Computed values

According to PBE0-D3(BJ)//ωB97X-D3(BJ), gaseous TiBr2 (name: titanium dibromide) has an ionization energy without geometry relaxation of 8.28 eV.

According to B2GP-PLYP-D3(BJ)//ωB97X-D3(BJ), gaseous CrOF (name: fluorooxochromium) (remark: not checked against measurements; spin-contaminated) has an ionization energy without geometry relaxation of 10.02 eV, an adiabatic ionization energy (AIE) of 9.52 eV, a vertical EA of 1.55 eV, an adiabatic electron affinity of 1.82 eV and an anion vertical detachment energy of 1.90 eV.

According to ωB97M-V//ωB97X-D3(BJ), gaseous MoCl5(NHMe2) (name: pentachloro(dimethylamine)molybdenum) (remark: not checked against measurements; far from the other functionals) has an ionization energy without geometry relaxation of 8.97 eV, an adiabatic electron affinity of 4.12 eV and an anion vertical detachment energy of 4.30 eV.

At the r2SCAN-D4//ωB97X-D3(BJ) level, gaseous SnCl3(dmae) (name: trichloro(2-dimethylaminoethoxo)tin) (remark: not checked against measurements) shows an ionization energy without geometry relaxation of 9.50 eV, an adiabatic IE with rearrangement upon ionization of 8.00 eV, a vertical EA of 0.47 eV, an adiabatic electron affinity of 1.90 eV and an anion vertical detachment energy of 2.93 eV.

At the r2SCAN-D4//ωB97X-D3(BJ) level, gaseous TeO(OH) (name: hydroxooxotellurium) (remark: not checked against measurements) shows an ionization energy without geometry relaxation of 8.77 eV, an adiabatic ionization energy (AIE) of 8.75 eV, a vertical EA of 1.20 eV, an adiabatic electron affinity of 1.52 eV and an anion vertical detachment energy of 1.60 eV.

At the r2SCAN-D4//ωB97X-D3(BJ) level, gaseous MgCl(OiPr) (name: chloro(isopropoxo)magnesium) (remark: not checked against measurements) shows an ionization energy without geometry relaxation of 9.21 eV, an adiabatic ionization energy (AIE) of 8.86 eV, a vertical EA of 0.31 eV, an adiabatic electron affinity of 0.87 eV and an anion vertical detachment energy of 1.71 eV.

According to CCSD(T)//ωB97X-D3(BJ), gaseous SbHBr (name: bromohydridoantimony) (remark: not checked against measurements) has an ionization energy without geometry relaxation of 8.30 eV, an adiabatic ionization energy (AIE) of 8.28 eV, a vertical EA of 1.56 eV, an adiabatic electron affinity of 1.72 eV and an anion vertical detachment energy of 1.75 eV.

According to CCSD(T)//ωB97X-D3(BJ), gaseous GaHF (name: fluorohydridogallium) (remark: not checked against measurements) has an ionization energy without geometry relaxation of 9.00 eV, an adiabatic ionization energy (AIE) of 7.93 eV, a vertical EA of 1.38 eV, an adiabatic electron affinity of 1.73 eV and an anion vertical detachment energy of 2.03 eV.

According to B2GP-PLYP-D3(BJ)//ωB97X-D3(BJ), gaseous Cu(acac)(CNMe) (name: (acetylacetonato)(methyl isocyanide)copper) (remark: not checked against measurements; the double hybrid and the other functionals disagree) has an ionization energy without geometry relaxation of 8.31 eV and an adiabatic ionization energy (AIE) of 7.67 eV.

At the CCSD(T)//ωB97X-D3(BJ) level, gaseous B(SH)3 (name: tris(sulfanyl)borane) (remark: not checked against measurements) shows an ionization energy without geometry relaxation of 9.88 eV and an adiabatic ionization energy (AIE) of 9.72 eV.

At the B2GP-PLYP-D3(BJ)//ωB97X-D3(BJ) level, gaseous Ga(iPr) (name: isopropylgallium) shows an ionization energy without geometry relaxation of 7.31 eV.

At the CCSD(T)//ωB97X-D3(BJ) level, gaseous AlEt2 (name: diethylaluminium) (remark: not checked against measurements) shows an ionization energy without geometry relaxation of 6.84 eV, a vertical EA of 0.79 eV, an adiabatic electron affinity of 1.08 eV and an anion vertical detachment energy of 1.28 eV.

At the B2GP-PLYP-D3(BJ)//ωB97X-D3(BJ) level, gaseous GaF3(PMe3) (name: trifluoro(trimethylphosphine)gallium) (remark: not checked against measurements) shows an ionization energy without geometry relaxation of 10.69 eV, an adiabatic ionization energy (AIE) with the cation as a loose complex of fragments of 9.17 eV, an EA (adiabatic, anion made up of loosely associated fragments) of 0.40 eV and a vertical photodetachment energy of the anion (loosely associated fragments) of 3.60 eV.

According to B2GP-PLYP-D3(BJ)//ωB97X-D3(BJ), gaseous SiI (name: iodosilylidyne radical) (remark: not checked against measurements) has an ionization energy without geometry relaxation of 7.20 eV, a vertical EA of 1.23 eV, an adiabatic electron affinity of 1.44 eV and an anion vertical detachment energy of 1.52 eV.

At the PBE0-D3(BJ)//ωB97X-D3(BJ) level, gaseous C2F5CN (name: pentafluoropropionitrile) shows an ionization energy without geometry relaxation of 13.36 eV.

According to B2GP-PLYP-D3(BJ)//ωB97X-D3(BJ), gaseous SbCl2(OEt) (name: dichloro(ethoxo)antimony) (remark: not checked against measurements) has an ionization energy without geometry relaxation of 10.38 eV, an adiabatic electron affinity of 1.44 eV and an anion vertical detachment energy of 3.17 eV.

According to r2SCAN-D4//ωB97X-D3(BJ), gaseous Fe(PF3)3 (name: tris(trifluorophosphine)iron) (remark: not checked against measurements) has an ionization energy without geometry relaxation of 8.58 eV, an adiabatic ionization energy (AIE) of 7.53 eV and a vertical EA of 1.78 eV.

According to PBE0-D3(BJ)//ωB97X-D3(BJ), gaseous TiCpBr3 (name: tribromo(cyclopentadienyl)titanium) (remark: not checked against measurements) has an ionization energy without geometry relaxation of 9.08 eV, an adiabatic ionization energy (AIE) of 9.11 eV, a vertical EA of 1.90 eV, an adiabatic electron affinity of 2.35 eV and an anion vertical detachment energy of 2.59 eV.

At the ωB97M-V//ωB97X-D3(BJ) level, gaseous GaMe(OMe)2 (name: dimethoxo(methyl)gallium) (remark: not checked against measurements) shows an ionization energy without geometry relaxation of 9.79 eV, an adiabatic IE with rearrangement upon ionization of 8.53 eV, an adiabatic electron affinity of 0.28 eV and an anion vertical detachment energy of 1.43 eV.

At the r2SCAN-D4//ωB97X-D3(BJ) level, gaseous HfF2 (name: hafnium difluoride) (remark: not checked against measurements; the spin-orbit correction may lower a closed shell slightly too much) shows an ionization energy without geometry relaxation of 7.84 eV, an adiabatic ionization energy (AIE) of 7.48 eV, a vertical EA of 0.82 eV and an adiabatic electron affinity of 0.85 eV.

At the r2SCAN-D4//ωB97X-D3(BJ) level, gaseous SiMe(OEt)3 (name: triethoxy(methyl)silane) (remark: not checked against measurements) shows an ionization energy without geometry relaxation of 9.00 eV and an adiabatic ionization energy (AIE) of 8.76 eV.

At the ωB97M-V//ωB97X-D3(BJ) level, gaseous W(CO)4(CNMe) (name: tetracarbonyl(methyl isocyanide)tungsten) (remark: not checked against measurements; far from the other functionals) shows an ionization energy without geometry relaxation of 7.23 eV and an adiabatic ionization energy (AIE) of 7.04 eV.

At the ωB97M-V//ωB97X-D3(BJ) level, gaseous LaCp2 (name: bis(cyclopentadienyl)lanthanum) (remark: not checked against measurements) shows an ionization energy without geometry relaxation of 4.50 eV and an adiabatic ionization energy (AIE) of 4.52 eV.

At the ωB97M-V//ωB97X-D3(BJ) level, gaseous PHBr2 (name: dibromophosphine) shows an ionization energy without geometry relaxation of 9.85 eV.

At the r2SCAN-D4//ωB97X-D3(BJ) level, gaseous Ir(CO) (name: carbonyliridium) (remark: not checked against measurements) shows an ionization energy without geometry relaxation of 8.72 eV and an adiabatic ionization energy (AIE) of 8.73 eV.

According to B2GP-PLYP-D3(BJ)//ωB97X-D3(BJ), gaseous HfF2(NH2) (name: amidodifluorohafnium) (remark: not checked against measurements) has an ionization energy without geometry relaxation of 7.41 eV, an adiabatic ionization energy (AIE) of 7.18 eV, a vertical EA of 0.78 eV, an adiabatic electron affinity of 0.82 eV and an anion vertical detachment energy of 1.06 eV.

At the B2GP-PLYP-D3(BJ)//ωB97X-D3(BJ) level, gaseous RuCl(OH) (name: chloro(hydroxo)ruthenium) (remark: not checked against measurements) shows an ionization energy without geometry relaxation of 9.67 eV, an adiabatic ionization energy (AIE) of 9.11 eV, a vertical EA of 1.98 eV, an adiabatic electron affinity of 2.09 eV and an anion vertical detachment energy of 2.19 eV.

At the PBE0-D3(BJ)//ωB97X-D3(BJ) level, gaseous SiH(OH) (name: hydrido(hydroxo)silicon) (remark: not checked against measurements) shows an ionization energy without geometry relaxation of 8.94 eV, an adiabatic ionization energy (AIE) of 8.58 eV, a vertical EA of 0.33 eV, an adiabatic electron affinity of 0.46 eV and an anion vertical detachment energy of 0.54 eV.

According to r2SCAN-D4//ωB97X-D3(BJ), gaseous CF3SO3H (name: trifluoromethanesulfonic acid) (remark: this method's mean absolute error is over its lab check's limit) has an ionization energy without geometry relaxation of 12.02 eV.

At the B2GP-PLYP-D3(BJ)//ωB97X-D3(BJ) level, gaseous Et2S (name: diethyl sulfide) shows an ionization energy without geometry relaxation of 8.39 eV and an adiabatic ionization energy (AIE) of 8.26 eV.

At the r2SCAN-D4//ωB97X-D3(BJ) level, gaseous TaO(OMe) (name: methoxooxotantalum) (remark: not checked against measurements) shows an ionization energy without geometry relaxation of 7.23 eV, an adiabatic ionization energy (AIE) of 7.11 eV, a vertical EA of 0.84 eV, an adiabatic electron affinity of 1.04 eV and an anion vertical detachment energy of 1.32 eV.

According to B2GP-PLYP-D3(BJ)//ωB97X-D3(BJ), gaseous OsO (name: osmium monoxide) (remark: a ground state's spin is unsure; lacks the spin-orbit correction) has an ionization energy without geometry relaxation of 9.15 eV.